Experimentally, MnMoO4 (monoclinic, C2/m) has a density of 4.05 g/cm³ (298 K). Within r2SCAN+U, wolframite-type MnMoO4 is found to have a ρ_calc of 5.20 g/cm3 and an E_hull (compound itself excluded from the hull) of -78 meV/atom. Ca3Cu12PdO16 [Fmm2, #42] was studied in HSE, where its ρ_calc equals 5.94 g/cm3 and its E_hull (compound itself excluded from the hull) equals 87 meV/atom.